{"formula": "Cr5Fe3", "sg": "Cmmm", "case": "(010) surface, 3.9 Å film", "xc": "SevenNet-l3i5 (machine-learned potential)", "surface energy per unit area [J/m^2]": 3.16}
{"formula": "RbLaS₂ (rubidium lanthanum sulfide)", "sg": "R3̄m, #166", "case": "(112̄0) surface plane, 8.5 Å thick", "xc": "LDA", "remark": "doubtful: it includes the strain energy of another functional's geometry", "surface energy per unit area [J/m^2]": 0.70}
{"formula": "La₄Ag₃Sn intermetallic", "sg": "I4/mmm, #139", "case": "(100) surface plane, 10.8 Å thick", "xc": "HSE06", "remark": "doubtful: it includes the strain energy of another functional's geometry", "surface energy per unit area [J/m^2]": 0.77}
{"formula": "MgScZr", "sg": "P4/nmm", "case": "(100) surface, 8.0 Å film", "xc": "r2SCAN+rVV10", "remark": "doubtful: it includes the strain energy of another functional's geometry", "surface energy per unit area [J/m^2]": 1.54}
{"formula": "Mg₄PdAu₂ intermetallic", "sg": "R3̄m, #166", "case": "(0001) surface plane, 7.3 Å thick", "xc": "PBEsol", "surface energy per unit area [J/m^2]": 0.87}
{"formula": "MnCoZn2", "sg": "I4/mmm", "case": "(100) surface, 3.6 Å film", "xc": "PBEsol", "surface energy per unit area [J/m^2]": 1.72}
{"formula": "(110)-oriented In₂AsSb surface", "sg": "I4̄2d, #122", "case": "11.2 Å thick", "xc": "LDA", "remark": "doubtful: it includes the strain energy of another functional's geometry", "surface energy per unit area [J/m^2]": 0.58}
{"formula": "(111)-oriented protactinium dioxide surface", "sg": "Fm3̄m, #225", "case": "12.5 Å thick", "xc": "r2SCAN+D4", "surface energy per unit area [J/m^2]": 1.27}
{"formula": "Zr2ZnIn", "sg": "Pmmm", "case": "(110) surface, 7.4 Å film", "xc": "WC", "surface energy per unit area [J/m^2]": 1.70}
{"formula": "Rb2NiSb2", "sg": "Cmcm", "case": "(100) surface, 7.3 Å film", "xc": "LDA", "remark": "doubtful: it includes the strain energy of another functional's geometry", "surface energy per unit area [J/m^2]": 0.20}
{"formula": "ZrTiPdIn", "sg": "P4mm", "case": "(110) surface, 6.4 Å film", "xc": "rev-vdW-DF2", "remark": "doubtful: it includes the strain energy of another functional's geometry", "surface energy per unit area [J/m^2]": 1.52}
{"formula": "(010)-oriented SrLaAgSTe₂ surface", "sg": "Cmcm, #63", "case": "14.4 Å thick", "xc": "WC", "remark": "doubtful: it includes the strain energy of another functional's geometry", "surface energy per unit area [J/m^2]": 0.61}
{"formula": "Ti2IrSi2", "sg": "P4/mbm", "case": "(100) surface, 12.2 Å film", "xc": "r2SCAN", "surface energy per unit area [J/m^2]": 2.31}
{"formula": "ScAu₅ intermetallic", "sg": "C2/m, #12", "case": "(010) surface plane, 6.1 Å thick", "xc": "PBEsol", "surface energy per unit area [J/m^2]": 1.33}
{"formula": "TiPdNiGa intermetallic", "sg": "F4̄3m, #216", "case": "(110) surface plane, 6.4 Å thick", "xc": "r2SCAN", "surface energy per unit area [J/m^2]": 1.61}
{"formula": "Ru₄Ir₄Co intermetallic", "sg": "I4/mmm, #139", "case": "(110) surface plane, 11.3 Å thick", "xc": "PET-OMat-S (machine-learned potential)", "surface energy per unit area [J/m^2]": 3.14}